First-principles data

[GGA-PBEsol] V3Cr (P4/mmm): lowest Γ-point phonon frequency excluding acoustic modes (imaginary reported as negative) = 152.2 1/cm